{"compound": "short-circuited NiAl/KNbO3/NiAl (001) heterostructure with Ni-terminated NiAl and with KNbO3 in the tetragonal P4mm phase", "system": "17 cation planes thick, ending in KO, CsCl-type NiAl strained to fit the film, abrupt single-domain model, at the interface that the polarization points away from", "method": "r²SCAN+rVV10", "remark": "not checked against measurements", "density of atomic contacts across the interface between film-side O and electrode-side Ni [per nm²]": 6.3, "d_min(O_film–Ni_electrode) [angstrom]": 1.82, "mean contact distance between the film's oxygen and the electrode's nickel atoms [angstrom]": 1.82, "density of atomic contacts across the interface between film-side K and electrode-side Ni [per nm²]": 31.7, "d_min(K_film–Ni_electrode) [angstrom]": 2.50, "mean contact distance between the film's potassium and the electrode's nickel atoms [angstrom]": 3.33}